Compound	Symmetry	System	Functional	Remark	Result
tetragonal SrTiO3	I4/mcm	Cr on Ti's site, charge -1, spin 3/2, about C1 symmetry, nucleus: O with 2 Ti at 1.89 to 2.03 Å and 3 Sr at 2.71 to 2.78 Å, 4.31 Å from the atom with the most spin, mean of 2 alike	r2SCAN on HSE06 geometries	some of the distortion may be the host's own; its structure isn't quite that of the measured centre	quadrupolar coupling constant χ of oxygen-17 -0.91 MHz; net unpaired spin inside the atomic Voronoi polyhedron 0.002 electrons
amorphous InZnO_x (In/Zn = 1/5)	-	O atom (bonded to 1 In and 3 Zn; 3.59 Å from the defect) at an O vacancy holding one H (charge -1; as H on metal; the missing O was bonded to 2 In and 2 Zn; nearest metals Zn at 1.8 Å, Zn at 2.0 Å, In at 2.3 Å, In at 2.7 Å and Zn at 3.4 Å)	LAK on r2SCAN geometries	such values missed their lab check; a learned potential made the glass; it may ionize in a larger cell; metals trap two of the electrons, and in HSE06 such forms are almost never as stable as charge +1	¹⁷O quadrupole coupling constant (C_Q) 2.66 MHz